Formula  Space group  Functional  Shear modulus [GPa]  Young's modulus [GPa]
hexagonal Sc$_{5}$Pt$_{9}$Si$_{7}$  P$\bar{6}$  r2SCAN  83  214